Computed values

RhCl(CO)2* → RhCl(CO)* + CO* on Rh(111) precovered with 9.9 Si atoms/nm², cell cross-section 1.01 nm^2; harmonic transition-state theory on rev-vdW-DF2 (remark: this method missed its lab check on clean surfaces' barriers; a pose with a barely broken bond is lower; an adsorbed state may be short-lived; it may split as it lands; may be too fast, as any rise to the separated fragments isn't counted); log10 of the forward rate constant in s⁻¹ (200 °C) 10.9; log10 of the forward rate constant in s⁻¹ (300 °C) 11.5; log10 of the forward rate constant in s⁻¹ (400 °C) 11.9
CH3C(CH2)(CH3)NH2* + O* → CH3C(CH)(CH3)NH2* + OH* on Ru(0001); harmonic transition-state theory on r2SCAN+rVV10//rev-vdW-DF2 (remark: the same calculation in rev-vdW-DF2 missed its lab check on barriers); log10 of the forward rate constant in s⁻¹ (200 °C, per site at unit coverages) -1.1; log10 of the forward rate constant in s⁻¹ (300 °C, per site at unit coverages) 1.5; log10 of the forward rate constant in s⁻¹ (400 °C, per site at unit coverages) 3.2; log10 of the backward rate constant in s⁻¹ (300 °C, per site at unit coverages) 4.4
CH2CH(CH2)O* → CH2CHCH2* + O* on Mo(110); harmonic transition-state theory on rev-vdW-DF2 (remark: this method missed its lab check on barriers); log10 of the forward rate constant in s⁻¹ (200 °C) 12.5; log10 of the forward rate constant in s⁻¹ (300 °C) 12.6; log10 of the forward rate constant in s⁻¹ (400 °C) 12.7; log10 of the backward rate constant in s⁻¹ (300 °C, per site at unit coverages) -4.9
H transfer from adsorbed cyclo[CH(SiH3)CHCHCHCH] to the Si-terminated PtSi(011) surface (indexed with b < a < c) to form adsorbed cyclo[CH(SiH2)CHCHCHCH]; harmonic transition-state theory on RPBE//rev-vdW-DF2 (remark: DFT didn't follow the whole path); log10 of the forward rate constant in s⁻¹ (200 °C) 3.8; log10 of the forward rate constant in s⁻¹ (300 °C) 5.2; log10 of the forward rate constant in s⁻¹ (400 °C) 6.2; log10 of the backward rate constant in s⁻¹ (300 °C, per site at unit coverages) 0.5; log10 of the reaction probability per collision from the gas (300 °C) -5.5
breakdown of CCHCHC(C)O already adsorbed on iridium (211) into CCHCHCO* and adsorbed C; harmonic transition-state theory on rev-vdW-DF2 (remark: this method missed its lab check on barriers; the barrier may be far too high, as the path may not begin at the reactant's lowest pose); log10 of the forward rate constant in s⁻¹ (200 °C) -2.6; log10 of the forward rate constant in s⁻¹ (300 °C) 0.3; log10 of the forward rate constant in s⁻¹ (400 °C) 2.4; log10 of the backward rate constant in s⁻¹ (300 °C, per site at unit coverages) -1.2
elementary step CH2CHCHCH* + * → CHCHCHCH* + H* on C54-TiSi2(111) with Si termination; harmonic transition-state theory on RPBE//rev-vdW-DF2 (remark: the surface itself rearranges); log10 of the forward rate constant in s⁻¹ (200 °C) 2.4; log10 of the forward rate constant in s⁻¹ (300 °C) 4.3; log10 of the forward rate constant in s⁻¹ (400 °C) 5.6; log10 of the backward rate constant in s⁻¹ (300 °C, per site at unit coverages) 5.5
the reaction Ir(EtCp)* → Ir(cyclo[C(CHCH3)CHCHCHCH])* + H* on Al/Ir-terminated IrAl(110); harmonic transition-state theory on RPBE//rev-vdW-DF2; log10 of the forward rate constant in s⁻¹ (200 °C) 5.6; log10 of the forward rate constant in s⁻¹ (300 °C) 6.8; log10 of the forward rate constant in s⁻¹ (400 °C) 7.7; log10 of the backward rate constant in s⁻¹ (300 °C, per site at unit coverages) 9.8